Calculated properties

Formula	Case	Theory	Remark	Result
a-Si₃N₄ (NH₂: 4.3 nm⁻², NH: 4.3 nm⁻²) after Mo(cht)(CO)₃(g) → Mo(cht)(CO)₂(ads) + CO(g)	reaction Mo(cht)(CO)2* + H2 → MoH(cht)(CO)2* + H* (with that H on an atom that held the fragment), surface cell area 1.16 nm², p = 10 Pa	transition-state theory on optB88-vdW//r2SCAN+rVV10	not checked against measurements; a lower path may exist; its edge-sharing tetrahedra may be unusually reactive; one patch of a glass that a learned potential made; the adsorbed and transition states count from slightly different forms of the surface; the reference surface relaxed to a lower form; the slab has a lower form; with estimated vibrations	log10 k_fwd (k_fwd in s⁻¹, adsorbed reactant) at 250 °C 1.0
wurtzite AlN with B on 16.7% of the cation sites and Y on 16.7% of the cation sites	stress-free, one quasi-random Al32B8Y8N48 cell, single domain	GGA-PBEsol	not checked against measurements	elastic constant C11 235 GPa; elastic constant C12 105 GPa; elastic constant C13 110 GPa; elastic constant C33 268 GPa; elastic constant C44 90 GPa
single gas-phase pair of neutral F and Y atoms	projectile: F, target: Y at rest, energy: lab frame, scattering: classical, potential: repulsive part, state: lowest found	scalar-relativistic r2SCAN	not checked against measurements	−(1/N)(dE/dx)_n at E = 121 eV 96.3 eV Å²; −(1/N)(dE/dx)_n at E = 364 eV 176 eV Å²; −(1/N)(dE/dx)_n at E = 1214 eV 294 eV Å²; −(1/N)(dE/dx)_n at E = 3641 eV 396 eV Å²
adsorbed TiCl₄ on Ge(111):Cl with every surface Ge site bearing one Cl	coverage 0.80 × 10¹⁴ cm⁻², molecular state	r2SCAN+rVV10	-	shortest non-bonded adsorbate Cl to surface Cl distance 3.67 Å; largest adsorption-induced change in Ti-Cl bond length 0.002 Å